Simulation summary

## Cl solute at the (101̄2)[12̄10] STGB in hcp Ru, GB solute coverage = 1.46 atoms nm⁻²
GGA-PBEsol results
remark: the same calculation in r2SCAN missed its lab check
segregation energy from its most stable site in bulk Ru (negative if bound) (most stable site): -1.09 eV